Computed values

We ran r2SCAN+D3(BJ)-ATM on yttrium disulfide (P-1, no. 2) and found that its theoretical VBM–CBM gap is 2.19 eV.
When Ru₂Si₄TiV₃ (Amm2, no. 38) is calculated with PET-OMat-S (machine-learned potential), the ΔHf is -0.54 eV atom⁻¹.
We ran LDA on a two-dimensional crystal of BiSbSc₂Te₆ (Pm, no. 6) (1-layer) (remark: doubtful: it includes the strain energy of another functional's geometry) and found that its ΔHf is -0.61 eV atom⁻¹.
We ran HSE06 on Br₆Cs₂Tc(110) surface (Fm-3m, no. 225) (film thickness 11.1 Å) and found that its work function Φ is 5.77 eV.
When Ga₃IrTa₂ (P6₃/mmc, no. 194) is calculated with HSE06, the density of electronic states g(E) within roughly 0.4 eV on either side of the Fermi level is 0.399 states/eV per atom.
We ran LDA on HfS₂Se₂V (Cm, no. 8) (remark: doubtful: it includes the strain energy of another functional's geometry) and found that its ΔHf is -1.10 eV atom⁻¹.
When AsBa₂GePd₆(11-20) surface (R-3m, no. 166) (film thickness 6.7 Å) is calculated with HSE06 (remark: doubtful: it includes the strain energy of another functional's geometry), the surface formation energy is 0.85 J m⁻².
We ran PBEsol on AgGeSc (P-62m, no. 189) and found that its mean atomic volume is 17.8 Å³/atom.
When Hf substituting for Lu in BiLuO₆Sr₂ (P2₁/c, no. 14) (1 of 4 replaced) is calculated with HSE06 (remark: doubtful: it includes the strain energy of another functional's geometry), the substitution energy is -0.25 eV.
We ran PBEsol on Co3Cu2 (R-3m) and found that its bulk modulus K is 205 GPa.
We ran HISS on Co2PtNi8 (C2/m) (remark: doubtful: the cells may be in different spin or electronic states, so their differences needn't come from the stated change) and found that its spin polarization near the Fermi level is -25.13 % and its largest local magnetic moment (spin contribution) is 2.264 Bohr magnetons.
We ran HSE06+D3(BJ) on a neutral S-on-W antisite (site 1 of 2) in MoNbS₈W₂ (Pmm2, no. 25) (periodic cell with 24 atoms) and found that its density of electronic states g(E) within roughly 0.4 eV on either side of the Fermi level is 0.241 states/eV per atom.
We ran MACE-MPA-0+D3(BJ) (machine-learned potential) on Cu3VSe2S2 (Cmm2) and found that its mean atomic volume is 19.7 Å³/atom.
We ran r2SCAN on AlNb₂V₃(10-10) surface (P6₃/mmc, no. 194) (film thickness 4.2 Å) and found that its density of electronic states g(E) within roughly 0.2 eV on either side of the Fermi level is 1.198 states/eV per atom.
We ran WC on a neutral Al vacancy (6-fold site) in Ba4SrGaAl5 (P-6m2) (33-atom cell) and found that its density of electronic states g(E) within roughly 0.4 eV on either side of the Fermi level is 0.675 states/eV per atom.
We ran vdW-DF on Pb substituting for As (site 2 of 2) in As₃Cs₂Mo₃ (P-6m2, no. 187) (1 of 12 replaced) and found that its density of electronic states g(E) within roughly 0.4 eV on either side of the Fermi level is 0.551 states/eV per atom.